At the Meep, on r2SCAN+U with the gap of HSE06 level, triclinic V₄O₇F₅ (space group P1) shows a polarization extinction ratio (PER) of the wire grid at 193 nm of 24.1 dB and a wire-grid transmittance T at λ = 193 nm of 28 %.
According to Meep, on r2SCAN+U with the gap of HSE06, cubic V₅Sr₃O₁₂ (space group Ia3̄d) has a polarization extinction ratio (PER) of the wire grid at 193 nm of 14.3 dB and a wire-grid transmittance T at λ = 193 nm of 44 %.
According to an index that was given by hand, orthorhombic Zn₂RhSc₃ (space group Cmmm) (gap: HSE06, wavelength: 193, period: 100, width: 30, height: 150) (remark: with an index that was given by hand) has a polarization extinction ratio (PER) of the wire grid at 193 nm of 7.0 dB, a wire-grid transmittance T at λ = 193 nm of 26 %, an optical constant n of the film at a wavelength of 193 nm of 0.65 and an optical constant k of the film at 193 nm of 2.01.
According to Meep, on r2SCAN+rVV10, Hf2SnSb3 (space group P21/m) has a polarization extinction ratio (PER) of the wire grid at 193 nm of 17.0 dB and a wire-grid transmittance T at λ = 193 nm of 35 %.
According to Meep, on r2SCAN with the gap of HSE06, La2MgFeO6 (space group C2/m) has a polarization extinction ratio (PER) of the wire grid at 193 nm of 15.7 dB and a wire-grid transmittance T at λ = 193 nm of 43 %.
At the Meep, on r2SCAN with the gap of HSE06 level, TbTaO4 (space group C2/c) shows a polarization extinction ratio (PER) of the wire grid at 193 nm of 10.2 dB and a wire-grid transmittance T at λ = 193 nm of 29 %.
According to Meep, on r2SCAN, monoclinic Cd₃Au₂Ba (space group C2/m) has a polarization extinction ratio (PER) of the wire grid at 193 nm of 2.1 dB and a wire-grid transmittance T at λ = 193 nm of 15 %.
At the Meep, on r2SCAN+U with the gap of HSE06 level, NiWO4 (space group P2/c) shows a polarization extinction ratio (PER) of the wire grid at 193 nm of 33.1 dB and a wire-grid transmittance T at λ = 193 nm of 27 %.